Calculated properties

Crystal & Case & Method & Remark & Solute binding energy relative to a substitutional site in bulk Nb, negative if bound [eV] \\
\hline
Co solute atom at the [1-10]-axis Σ3 symmetric tilt CSL boundary on the (111) plane of bcc Nb & solute swapped for a Nb atom 2.9 Å from the plane of the boundary, one per 0.76 nm² of boundary area & r²SCAN & this method missed its lab check; a lower structure of the clean boundary exists & 0.29 \\